Simulation summary

According to r2SCAN, Ag6Ca2La [P6/mmm, No. 191] has an absorption of a small sphere in water (400 to 700 nm) of 35 μm²/μm³ and an absorption of a small sphere in water (700 to 1350 nm) of 5.6 μm²/μm³.
At the r2SCAN level, Ir5Mo3 [Amm2, No. 38] shows an absorption of a small sphere in water (400 to 700 nm) of 6.5 μm²/μm³ and an absorption of a small sphere in water (700 to 1350 nm) of 3.0 μm²/μm³.
At the r2SCAN level, CaRhRuSi2 [I-4m2, No. 119] shows an absorption of a small sphere in water (400 to 700 nm) of 18 μm²/μm³ and an absorption of a small sphere in water (700 to 1350 nm) of 6.6 μm²/μm³.
At the r2SCAN level, IrLa2Sr [R-3m, No. 166] shows an absorption of a small sphere in water (400 to 700 nm) of 30 μm²/μm³ and an absorption of a small sphere in water (700 to 1350 nm) of 7.0 μm²/μm³.
According to r2SCAN, LaPdRuY [F-43m, No. 216] has an absorption of a small sphere in water (400 to 700 nm) of 17 μm²/μm³ and an absorption of a small sphere in water (700 to 1350 nm) of 5.1 μm²/μm³.
At the r2SCAN level, Fe2IrB [Cmcm] shows an absorption of a small sphere in water (400 to 700 nm) of 14 μm²/μm³ and an absorption of a small sphere in water (700 to 1350 nm) of 4.3 μm²/μm³.
At the r2SCAN level, GeLa2Pt7Rh [Amm2, No. 38] shows an absorption of a small sphere in water (400 to 700 nm) of 16 μm²/μm³ and an absorption of a small sphere in water (700 to 1350 nm) of 3.8 μm²/μm³.
According to r2SCAN, CuSn2 [Pnma, No. 62] has an absorption of a small sphere in water (400 to 700 nm) of 7.4 μm²/μm³ and an absorption of a small sphere in water (700 to 1350 nm) of 1.8 μm²/μm³.
At the r2SCAN level, CuNi3 [C2/m, No. 12] shows an absorption of a small sphere in water (400 to 700 nm) of 17 μm²/μm³ and an absorption of a small sphere in water (700 to 1350 nm) of 3.4 μm²/μm³.
At the r2SCAN level, F7Fr2Hg2 [C2/m, No. 12] shows an absorption of a small sphere in water (400 to 700 nm) of 2.2 μm²/μm³ and an absorption of a small sphere in water (700 to 1350 nm) of 15 μm²/μm³.
According to r2SCAN, Ga2LiPt2Y [P-3m1, No. 164] has an absorption of a small sphere in water (400 to 700 nm) of 25 μm²/μm³ and an absorption of a small sphere in water (700 to 1350 nm) of 5.4 μm²/μm³.
At the r2SCAN level, LaP2Rh [R-3m, No. 166] shows an absorption of a small sphere in water (400 to 700 nm) of 12 μm²/μm³ and an absorption of a small sphere in water (700 to 1350 nm) of 3.8 μm²/μm³.
At the r2SCAN+rVV10 level, NbPd2Te3 [P21/m, No. 11] shows an absorption of a small sphere in water (400 to 700 nm) of 12 μm²/μm³ and an absorption of a small sphere in water (700 to 1350 nm) of 5.2 μm²/μm³.
According to r2SCAN, Zr3CoAl3Sn2 [P-62m] has an absorption of a small sphere in water (400 to 700 nm) of 11 μm²/μm³ and an absorption of a small sphere in water (700 to 1350 nm) of 3.7 μm²/μm³.
According to r2SCAN, Fe2MoSi [P4/mmm] has an absorption of a small sphere in water (400 to 700 nm) of 11 μm²/μm³ and an absorption of a small sphere in water (700 to 1350 nm) of 3.3 μm²/μm³.
According to r2SCAN, Ni2Rh2Zn [C2/m, No. 12] has an absorption of a small sphere in water (400 to 700 nm) of 12 μm²/μm³ and an absorption of a small sphere in water (700 to 1350 nm) of 2.8 μm²/μm³.